First-principles data

formula & case & theory & remark & forward barrier E$_{a}$,fwd, referenced to the adsorbed reactant [eV] & transition-state energy relative to the gas-phase reactant [eV] \\
\hline
reaction Rh(CH2CHCHCH2)(Cp)* → Rh(CH2CHCCH2)(Cp)* + H* on Rh(211) precovered with 7.3 CO per nm² & A = 1.78 nm² & rev-vdW-DF2 & this method missed its lab check on clean surfaces' barriers & 0.82 & -2.29 \\
CH$_{3}$OH* decomposition to CH$_{2}$OH* and H* on the (111) face of iridium carrying 3.1 acetylacetonate groups per square nanometer & 1.61 nm² cell, acac: acetylacetonate & RPBE//rev-vdW-DF2 & the layer has a lower arrangement that the search missed; the search may have missed a lower arrangement of the layer & 2.10 & 2.18 \\